Computed values

1. ZrAl$_3$ (C2/m, no. 12), Ge$_\text{Al}$ (site 3 of 3), on 1 of 24 sublattice sites: MACE-MPA-0 (machine-learned potential) ΔE$_{sub}$ 0.31 eV
2. NiCo2S4 (I41/amd), Cr substituting for Ni, 1 in 4: r2SCAN (remark: doubtful: it includes the strain energy of another functional's geometry) ΔE$_{sub}$ 0.09 eV
3. CoCuAl$_2$ (Cmmm, no. 65), Au$_\text{Cu}$ (next to 6 Al and 4 Co), on 1 of 9 sublattice sites: AM05 (remark: doubtful: it includes the strain energy of another functional's geometry) ΔE$_{sub}$ 0.15 eV
4. Sn$_3$SiGe$_4$ (P$\bar{4}$3m, no. 215), B$_\text{Sn}$, on 1 of 12 sublattice sites: LDA (remark: doubtful: it includes the strain energy of another functional's geometry) ΔE$_{sub}$ 1.05 eV